{"formula": "Sc5InN6(010)", "sg": "Cmmm, no. 65", "case": "6.8 Å film", "xc": "DFT-PBE", "conduction band minimum below the vacuum level [eV]": 2.99}
{"formula": "HfNbCrN3", "sg": "P3m1", "case": "(11-20) surface, 7.9 Å film", "xc": "DFT-r2SCAN", "remark": "doubtful", "work function φ [eV]": 3.47}